DFT results

With HSE06 hybrid DFT, we obtain for NaO2Cl (100) (space group C2/c) (11.6 Å thick) a computed minimum direct band gap of 4.622 eV.

With PBEsol+D3, we obtain for the (110) surface of NaBa2O6I (space group Fm-3m) (5.9 Å film) a computed minimum direct band gap of 2.440 eV.

With HSE06 hybrid DFT, we obtain for Pb2OF2 (space group P42/nmc) a computed minimum direct band gap of 4.161 eV.

Calculations on Cu2HfS2Se (001) (space group C2/m) (6.6 Å thick) with HSE06 hybrid DFT yield a computed minimum direct band gap of 1.529 eV.

With HSE06 hybrid DFT, we obtain for MgZn2SSe2 (space group Imm2) a computed minimum direct band gap of 2.820 eV.

With HSE06 hybrid DFT, we obtain for LuHOSe (010) (space group P2_1/m) (5.8 Å thick) a computed minimum direct band gap of 3.487 eV.

With DFT (PBEsol), we obtain for the (101) surface of KTlSe2 (space group I4/mcm) (13.2 Å film) a computed minimum direct band gap of 1.198 eV.

With TM, we obtain for the (11-20) surface of Mg2Cd3STe4 (space group R3m) (4.5 Å film) a computed minimum direct band gap of 2.584 eV.

With HSE06 hybrid DFT, we obtain for a two-dimensional structure of platinum disulfide (PtS2) (space group Pbca) (1 layer thick) a computed minimum direct band gap of 3.044 eV.

Calculations on magnesium zirconate (MgZrO3) (space group R-3) with HSE06 hybrid DFT yield a computed minimum direct band gap of 6.340 eV.

With r2SCAN meta-GGA, we obtain for ZnBi2O4 (010) (space group C2/m) (8.5 Å thick) a computed minimum direct band gap of 2.494 eV.

Calculations on La3ScO6 (010) (space group Amm2) (4.7 Å thick) with DFT (PBEsol) (remark: doubtful: the cell's symmetry or starting geometry may have kept it from a lower structure) yield a computed minimum direct band gap of 1.178 eV.